Formula	Space group	Functional	Result
Ag1 Fr1 S1	Cmcm	PBEsol	ΔHf -0.65 eV atom⁻¹
Ag7 Ni1	Fm-3m	HSE06	min. optical phonon freq. at Γ (imag. as negative) 50.48 cm⁻¹